Q: What does hybrid DFT (HSE06) give for a pair made of a niobium dopant on a hafnium site and a tin dopant on a hafnium site in baddeleyite-type hafnium oxide (charge 0, spin 1/2, about C1 symmetry, nucleus: Hf with 7 O at 2.03 to 2.25 Å, 3.28 Å from the atom with the most spin) (remark: hardly checked against measurements for such a metal; the isotropic part lacks core polarization)?
A: The smallest-magnitude principal value of the ¹⁷⁷Hf hyperfine tensor is 6.31 MHz, the intermediate-magnitude principal value of the ¹⁷⁷Hf hyperfine tensor is 6.62 MHz and the ¹⁷⁷Hf A-tensor eigenvalue of largest magnitude is 7.39 MHz.